DFT results

We ran optB88-vdW//rev-vdW-DF2 on cyclic C(CHCH$_3$)CH(O)CHCHCH adsorbed on the Rh(100) surface (remark: the same calculation in rev-vdW-DF2 missed its lab check) and found that its reaction energy to form it from the gases CH$_4$, H$_2$O and H$_2$ is 5.56 eV. When V_Ga near the HfO$_2$/GaN(0001) interface (depth 6.1 Å in GaN, interface 1, Ga-polar (0001) surface of GaN facing HfO$_2$, 4 N first neighbours, Fermi level at GaN VBM, relative to α-Ga) is calculated with HISS (remark: one site in one model; a hybrid's energy for a metal is a doubtful reference; not checked against measurements), the E$_{form}$(q = 0) is 8.01 eV and the E$_{form}$(q = -1) is 9.82 eV. When CH$_2$CH$_2$I adsorbed on the Mo(110) surface with 2.3 preadsorbed Cp ligands per nm² (slab cell with a surface area of 1.75 nm²) is calculated with r2SCAN+rVV10//rev-vdW-DF2 (remark: the same calculation in rev-vdW-DF2 missed its lab check on clean surfaces; an adsorbed state may be short-lived), the reaction energy to form it from the gases CH$_4$, HI and H$_2$ is 0.78 eV. When CH$_3$N(CH$_3$)CHCH adsorbate on NiAl(100), Al-terminated is calculated with RPBE//rev-vdW-DF2 (remark: the same calculation in rev-vdW-DF2 missed its lab check), the reaction energy to form it from the gases CH$_4$, NH$_3$ and H$_2$ is 4.04 eV. When CH$_3$CH$_2$CH adsorbate on Mo$_5$Si$_3$(110), Si-terminated is calculated with RPBE//rev-vdW-DF2 (remark: the same calculation in rev-vdW-DF2 missed its lab check), the E$_{form}$ using CH$_4$ gas and H$_2$ gas as references is 2.53 eV. When Zr(CH$_3$)I$_3$* on Al-terminated D0₂₃ (tI16) ZrAl$_3$(110) is calculated with RPBE//rev-vdW-DF2 (remark: the same calculation in rev-vdW-DF2 missed its lab check), the formation energy relative to Zr(s), CH$_4$(g), HI(g) and H$_2$(g) is -4.33 eV. When Cl interstitial defect in amorphous InGaZnO$_4$, cooling rate = 3 K/ps (at a site where it is a chloride anion at net charge -1, Cl bound to neighboring Ga at 2.41 Å and Zn at 2.42 Å, electron chemical potential at the CBM, μ_Cl = ½μ(Cl$_2$)) is calculated with HSE06 hybrid DFT (remark: a learned potential made the glass; not checked against measurements; one site in one model; includes a lasting rearrangement of the glass), the E$_{form}$, charge state -1 is -0.92 eV. When silicon substituting for hafnium near the interface of amorphous HfO$_2$ on amorphous InGaZn$_4$O$_7$ (1.0 Å into the amorphous HfO2 from interface 1, at a site bonded to 7 O, Fermi level at the VBM of amorphous InGaZn4O7, against Si and hcp Hf) is calculated with HSE06 hybrid DFT (remark: one site in one model; includes a wider rearrangement of the stack; a hybrid's energy for a metal is a doubtful reference; not checked against measurements), the E$_{form}$(q = 0) is 2.19 eV. We ran optB88-vdW//rev-vdW-DF2 on atomic Ir adsorbed on Al/Ir-terminated IrAl(110) precovered with 3.9 I per nm² (1.02 nm² cell) (remark: the same calculation in rev-vdW-DF2 missed its lab check on clean surfaces) and found that its formation energy relative to Ir(s) is 1.26 eV and its adsorption energy relative to that on the clean surface (positive = destabilized) is -0.29 eV. When AlH(CH$_3$) on Al-terminated RuAl(100) with 1.9 preadsorbed PF$_3$ per nm² (slab cell with a surface area of 1.07 nm²) is calculated with rev-vdW-DF2 (remark: this method missed its lab check on clean surfaces), the E$_{form}$ (ref. Al(s), CH$_4$(g)) is -0.16 eV and the adsorption energy relative to that on the clean surface (positive = destabilized) is -0.36 eV. When interstitial O near the interface of amorphous Al2O3 on amorphous InGaZn4O7 (0.1 Å into the amorphous Al2O3 from interface 1, bonded to 2 O at charge +2, bonded to 2 Al + 3 Zn at charge -2, Fermi level at the VBM of amorphous InGaZn4O7, against O2 molecules) is calculated with r2SCAN meta-GGA (remark: one site in one model; not checked against measurements), the E$_{form}$(q = +2) is 1.69 eV. We ran HISS on interstitial H near the pseudomorphic In$_{0.5}$Ga$_{0.5}$P/GaAs(001) interface (4.2 Å into the GaAs from interface 1, bonded to 1 As + 1 Ga at charge +1, bonded to 1 Ga at charge -1, Fermi level at the VBM of GaAs, against H2 molecules) (remark: one site in one model; not checked against measurements) and found that its E$_{form}$(q = +1) is 0.64 eV and its E$_{form}$(q = 0) is 2.05 eV. When MoH2(NH3)Cp2 adsorbed on Mo/N-terminated β-Mo2N(001) is calculated with RPBE//rev-vdW-DF2 (remark: the same calculation in rev-vdW-DF2 missed its lab check; an adsorbate's ring lies on the surface, and has nearly left its metal), the formation energy relative to Mo(s), CH$_4$(g), NH$_3$(g) and H$_2$(g) is 12.28 eV. We ran rev-vdW-DF2 on atomic H on Co/Si-terminated CoSi(100) precovered with 1.9 cyclopentadienyl (Cp) groups per nm² (slab cell with a surface area of 1.56 nm²) (remark: this method missed its lab check on clean surfaces) and found that its formation energy E$_f$ with respect to gaseous H$_2$ is -0.25 eV. We ran r2SCAN+rVV10//rev-vdW-DF2 on Hf(CH2)(CH3)Cp2 adsorbed on Hf/N-terminated HfN(100) (remark: the same calculation in rev-vdW-DF2 missed its lab check) and found that its formation energy referenced to solid Hf and gas-phase CH$_4$ and H$_2$ is 10.73 eV. We ran DD-PBE0 on oxygen interstitial (O_i) in amorphous Ga-Zn oxide with Ga:Zn = 2:1 (at a site where it rests at charge 0 as a peroxide ion, with O bonded to Ga at 1.95 Å, Zn at 2.03 Å, Ga at 2.03 Å, and O bonded to Ga at 1.99 Å, Zn at 2.22 Å, Fermi level at the conduction band minimum, against ½O2) (remark: a learned potential made the glass; not checked against measurements, and a related check on crystals missed; a single hole may be bound too weakly; one site in one model; a lower form of another sort isn't counted) and found that its E$_{form}$, charge state -1 is -0.24 eV.